First-principles data

Q: What does PBEsol give for a film, in (100) orientation, of Mo1 Ta1 V1 (thickness t ≈ 8 Å (ordered-cell indices), Cr substitution at the outermost V sites)?
A: The mean NN distance is 2.576 Å, the thickness d from the bottommost to the topmost atom is 6.086 Å and the distance from a substituent to the closest unsubstituted atom of the slab is 2.552 Å.

Q: What does N12 give for a (10-10)-oriented surface of Pd1 Sn1 (space group P6_3/mmc) (10.6 Å slab)?
A: The vacuum work function is 4.02 eV.

Task: estimate the LDA result for C substituting for O in Y2BiO2 (space group I4/mmm) (1 in 10).
Answer: N(E) within ~0.4 eV of EF 0.309 states/eV per atom

Task: estimate the PBEsol result for the neutral Va(Pb) defect (next to 4 S and 2 Se) in ordered PbS0.75Se0.25 (space group P-1) (32-atom simulation cell).
Answer: calculated maximum bandgap in the neighbourhood of the Fermi energy 0.429 eV and calculated energy gap between occupied and unoccupied states 0.000 eV

Task: estimate the HSE06 result for the Pb(Bi) defect (site 3 of 3) in Bi1 O4 Te1 (space group P1) (1-in-8 replacement) (remark: doubtful: a hybrid seldom loses a moment, so this one has probably kept a false state from its start).
Answer: calculated maximum bandgap in the neighbourhood of the Fermi energy 2.445 eV, calculated energy gap between occupied and unoccupied states 0.000 eV, net magnetic moment of the simulation cell (spin only) 0.000 μB and maximum atom-resolved spin moment 0.000 μB

Task: estimate the PBEsol result for Nb2 Ru3 Y1 (space group P4/mmm) (remark: without LO-TO splitting).
Answer: highest-frequency Γ mode without LO–TO splitting 228 cm^-1

Task: estimate the r2SCAN result for the neutral Va(Y) defect in Al1 N2 Y1 (space group P-4m2) (relative to the pure elements, supercell of 32 atoms).
Answer: energy of formation 6.98 eV

Q: What does PBEsol+D3(BJ) give for the Cd(Bi) defect in cesium nonachlorodibismuthate (space group P321) (1-in-4 replacement) (remark: doubtful: it includes the strain energy of another functional's geometry)?
A: The substitutional energy is 1.40 eV.

Task: estimate the HSE06 result for the (10-10) surface of SrAgCu2Sb2 (space group P-3m1) (7.6 Å film).
Answer: calculated energy band gap 0.00 eV

Q: What does PBEsol give for Al4 Ba1 O7 (space group P6_3/m)?
A: The atomic volume is 11.6 Å³ per atom.

Q: What does PBEsol give for the Mn(Mg) defect in zincblende magnesium selenide (1-in-27 replacement)?
A: The calculated maximum bandgap in the neighbourhood of the Fermi energy is 1.929 eV and the calculated energy gap between occupied and unoccupied states is 1.929 eV.
Measurements on undoped MgSe (zincblende, F-43m) find a band gap of 4.0 eV.

Task: estimate the r2SCAN result for the Ti(Hf) defect in hafnium germanate (space group I4_1/a) (1-in-4 replacement).
Answer: lattice constant a 4.815 Å, length of lattice vector c 10.47 Å, average distance from the dopant site to its 8 nearest neighbors 2.129 Å and volumetric strain based on volume per atom -2.104 %